Simulation summary

compound	space group	system	method	remark	Ag 3d XPS chemical shift vs. Ag on the Ti site (q = -3) [eV]
tetragonal strontium titanate	I4/mcm	silver-on-titanium substitution (Ag_{Ti}), charge +1, atom: Ag with 6 O at 1.98 Å, part of the defect	HSE06 ΔSCF on r2SCAN geometries	such values missed their lab check, which had only other elements; metastable, as the same atoms form a lower defect	6.26